Calculated properties

r2SCAN predicts that NbRe₂Rh₅ in Pmmn, orthorhombic has a density of 14.27 g/cc, an energy above the lowest-energy combination of other phases of 18 meV per atom, a cohesive energy of 6.47 eV atom⁻¹ and a Fermi-level density of states of 0.66 per eV per atom.